rev-vdW-DF2 predicts that NH3 adsorbed on Rh(211) precovered with 2.8 CH2CHCH2 per nm² (1.07 nm² cell) has a shortest bond from adsorbate N to surface Rh of 2.13 Å and a longest N-H bond length within the adsorbate of 1.03 Å.